Computed values

Calculations on Cu$_2$Au$_9$Be [No. 63] with DFT-r2SCAN yield a magnetic moment per atom of 0.00 μB/atom.